DFT results

At the HSE06+D3(BJ) level, a nanosheet of Sb₆S₄Te₅ (space group Cm) (1 ML) shows a conduction-band effective mass of 0.17 mₑ.
At the DFT (r2SCAN) level, Ni incorporated on the Ti sublattice in rock-salt TiN (1/16 substitution) shows a ΔE_sub of 4.36 eV.
At the DFT (r2SCAN) level, Sc incorporated on the Yb sublattice in YbHg (space group Pm3̄m) (1/16 substitution) shows a ΔE_sub of 0.41 eV.
At the vdW-DF-cx level, TiFePt₁₄ (space group P4/mmm) shows a near-Fermi-level density of states (DOS, window half-width ≈ 0.4 eV) of 1.079 states/eV per atom, a spin polarisation near the Fermi level of -2.23 % and a largest local magnetic moment (spin contribution) of 3.191 Bohr magnetons.